the CHCHC* fragmentation step giving CHC* + CH* on a HfN(100) slab with an Hf/N mixed termination was studied in optB88-vdW//rev-vdW-DF2 (remark: not checked against measurements; the program warned about an electronic state), where its reaction energy (each species adsorbed separately) equals 0.83 eV.
An In atom (bonded to 7 O at 2.07 to 2.50 Å) in amorphous indium gallium zinc oxide with an atomic ratio of In:Ga:Zn = 10:1:1 (pristine, quenched model 3) was studied in r2SCAN (remark: such values missed their lab check, which had only other elements; a learned potential made the glass), where its quadrupole coupling C_Q of ¹¹⁵In equals -235 MHz and its field-gradient asymmetry η equals 0.80.
Within r2SCAN with semicore states, an O atom (bonded to 4 In at 2.16 to 2.41 Å) in a-InGaZnO4 at a low density of 5.53 g/cm³ (pristine, quenched model 2) (remark: such values missed their lab check; a learned potential made the glass) is found to have a quadrupole coupling C_Q of ¹⁷O of -1.76 MHz.
Interstitial Na in rutile GeO2 [P42/mnm] (with the pure elements as reservoirs) was studied in rev-vdW-DF2 with HSE06 band edges (remark: a lower state may be missing; not checked against measurements), where its formation energy with Fermi level in mid gap equals 1.43 eV and its most stable charge with Fermi level in mid gap equals 1 e.
The reaction Na-O + H2O → Na-OH + H-O of one molecule with one Na-O bond in Na2Si2O5 in the amorphous state (for one 2.48 Å bond chosen for a low-energy transition state, attacked Na bonded to 4 O, leaving O bonded to 1 Si and 3 Na at 96°, 120° and 121° to that bond) was studied in r2SCAN+rVV10 (remark: barely checked against measurements; a learned potential made the glass; other bonds change too; probably about 0.2 eV too low, to judge by coupled cluster on molecules; the search is unsure in glasses with a metal; leaves out any barrier to the bond's final parting; includes a lasting rearrangement of the glass), where its transition-state energy (relative to the free gas and the empty glass) equals -0.72 eV.
Within DD-r2SCAN, an oxygen divacancy (V_O–V_O) in HfZrO4 [Pc, monoclinic] (chemically ordered alloy, most stable configuration at every charge state) (remark: not checked against measurements) is found to have a relaxation volume (charge +1, Fermi level at the valence band top) of -3.0 Å³ and a relaxation volume (charge +1, Fermi level at the conduction band bottom) of -0.9 Å³.
the SiI2 + I⁻ channel of DEA to gaseous SiI3 was studied in CCSD(T)//ωB97X-D3(BJ) (remark: not checked against measurements), where its thermochemical threshold energy at 0 K equals -1.48 eV.
Within r2SCAN, tetragonal (P42/nmc) Hf0.5Zr0.5O2 co-doped with 6.25 at.% Y and 6.25 at.% Ta (cation basis) (-2% biaxial strain relative to the polar phase's (001) plane, lowest-energy orientation for this phase, one Hf14Zr14Y2Ta2O64 SQS cell) (remark: not checked against measurements; the tetragonal cell is distorted, and is tetragonal only on average) is found to have a mean optical permittivity of 4.80.